compound; symmetry; case; theory; net moment [μB/atom]
cubic Co2MnPb; #225; +0.75% strain applied along the [001] axis; r²SCAN; 1.39